Within r2SCAN+rVV10, CsLu₂CuTeSe₃ (Cmcm) is found to have a density of 6.92 g/cm³, an energy above competing phases of 82 meV/atom and a cohesive energy of 4.63 eV/atom.

Ba₂Pb₂ZnO₇ (P4̄2₁m) was studied in r²SCAN, where its formation energy equals -1.74 eV/atom.

Within r²SCAN, YPd₅Hg₂ (I4/mmm) is found to have a density of 12.16 g/cm³, an energy above competing phases of 31 meV/atom, a cohesive energy of 3.72 eV/atom and a states at Fermi level of 0.41 per eV per atom.

Within r²SCAN, Ni₉Si (Cmmm) is found to have a lowest plasma frequency of any direction of 4.07 eV, a highest plasma frequency of any direction of 4.95 eV, a plasma frequency along a of 4.90 eV, a plasma frequency along b of 4.07 eV, a plasma frequency along c of 4.95 eV and a root-mean-square Fermi velocity of 2.99 10⁵ m/s.

Within r²SCAN, the CaCu5-type ThNi₅ (101̄0) surface is found to have a surface energy of 2.10 J/m2.

KLaTe₂ (R3̄m) was studied in HSE06, where its calculated least direct gap equals 2.81 eV and its calculated band gap with spin-orbit coupling equals 1.91 eV.

Within r²SCAN, VW (Imma) is found to have a formation energy of -0.08 eV/atom.

Within r2SCAN+U, YFe₂O₅ (Cmc2₁) is found to have an energy of a vacancy of O in a face of 0.90 eV.